DFT results

| crystal | symmetry | case | functional | remark | result |
|---|---|---|---|---|---|
| bixbyite In2O3 | Ia-3 | W on In's site next to a vacancy of In, charge +1, spin 1/2, on the In site with 6 O at a mean 2.18 Å and the In site with 6 O at a mean 2.19 Å, about C1 symmetry, nucleus: In with 6 O at 2.11 to 2.22 Å, 2.16 Å from the atom with the most spin | r2SCAN on HSE06 geometries | this charge is never the stable one | quadrupole coupling eQVzz/h of ¹¹⁵In -99.9 MHz; net spin on the atom (in its Voronoi cell) -0.006 electrons |
| ruthenium | P63/mmc | cleavage along a (0001) plane doped with Y at Ru sites, 1 Y per 4 primitive in-plane unit cells (planar density 3.95 × 10¹⁴ cm⁻²), electrically neutral cell, fracture plane between layers initially 2.13 Å apart | PBEsol on rescaled r2SCAN geometries | not checked against measurements | relaxed work of separation (both faces together) 4.31 J/m² |
| AlN (0001) face with adsorbed fluorine (F/top-layer Al atomic ratio = 0.75) | - | surface Al atom (bonded to 3 N and F; 1.8 Å below the adsorbate-free surface's top heavy atom) beside intact adsorbed AlMe2Cl, surface concentration Γ = 1.00 nm⁻² | r2SCAN+rVV10 | the slab has an unscreened polarization field; at best metastable, as a reacted form is lower; a bond of the surface opens | shortest bond length Al-N 1.86 Å; longest bond length Al-N 1.92 Å; bond length Al-F 1.91 Å |
| amorphous In-Zn-O (In:Zn = 1:2) containing one interstitial N2 molecule | - | - | HSE06 (relaxed in HSE06) | a learned potential made the glass; not checked against measurements; a lower hop is often missed; one hop doesn't show how mobile it is | standard deviation over sites beside voids of the lowest single-hop barrier (charge 0, N2 moves to another place) 0.74 eV |
| gallium phosphide | - | H–Te defect pair (H(i)–Te(P)), charge +1, spin 1/2, about Cs symmetry, nucleus: P with 4 Ga at 2.36 Å, 2.36 Å from the atom with the most spin | PBEsol on HSE06 geometries | this charge is never the stable one; the isotropic part lacks core polarization; in a test radical the isotropic part was over 25% off the all-electron value | isotropic ³¹P hyperfine coupling a 63.6 MHz; axial ³¹P hyperfine coupling b (A∥ = a + 2b) 11.4 MHz |
| a bilayer of GaSe-type GaInS2 (S-In-Ga-S from the bottom) on HfSe2 in AbC AbbA stacking | - | sites lettered from the bottom, anions in capitals, strained to a common lattice | optB86b-vdW | not checked against measurements | valence band maximum relative to the vacuum above -5.296 eV; conduction band minimum relative to the vacuum above -4.825 eV |
| NbN | P-6m2 | F trapped at a vacancy of Nb, F next to 2 Nb and 4 N, including the vacancy's formation, F taken from HF with release of H2, removed Nb referred to the pure element | RPBE on rescaled r2SCAN geometries | not checked against measurements | solution energy (without zero-point energy) 4.13 eV; solution energy (with zero-point energy from r2SCAN) 4.11 eV |
| reaction [CH3][N]1[SiH]2[N]([CH3])[C]12[CH3]* → cyclo[C(CH3)(NCH3)N(CH3)SiH]* on Ni/Si-terminated NiSi(010) (axes b < a < c) | - | - | harmonic transition-state theory on RPBE//rev-vdW-DF2 | a pose with a barely broken bond is lower; it probably has a faster way to split; further bonds break past the saddle | log10 of the forward rate constant in s⁻¹ (200 °C) 9.4; log10 of the forward rate constant in s⁻¹ (300 °C) 10.1; log10 of the forward rate constant in s⁻¹ (400 °C) 10.7 |